Calculated properties

RbInSiO4 (space group No. 173) by MACE-MPA-0 (machine-learned potential) → E_form -2.31 eV per atom
intermetallic Sc4Ir7Co (space group No. 12), under uniaxial strain of +2.4% in the [001] direction by PBEsol → average DOS within approximately ±0.4 eV of the Fermi level 0.862 states/eV per atom, E_strain 8.290 meV per atom, axial stress under uniaxial loading (tensile positive) 6.903 GPa
Sn4S3Se5 (space group No. 8), (100) in-plane biaxial strain of +2% by LDA (remark: doubtful: the gap is so narrow that the bands may be inverted) → electron effective mass m* 0.23 m₀
Pb2TiTaO6 (lead titanium tantalum oxide) (space group No. 123) by LDA → density 9.951 g/cc, avg. NN distance rNN 2.114 Å, lattice constant a 3.950 Å, lattice parameter c 7.907 Å, mean bond length between the Ta site and its 6 nearest neighbours 1.976 Å